{"formula": "monoclinic HfO2", "sg": "P21/c", "case": "Ti on Hf's site, net spin 0 μB at charge 0 and 1 μB at charge -1", "xc": "DD-r²SCAN", "remark": "such barriers missed their lab check, and real ones can be far lower", "classical capture barrier from the configuration-coordinate curves (electron capture at charge 0) [eV]": 0.48, "Marcus capture barrier (electron capture at charge 0) [eV]": 0.50}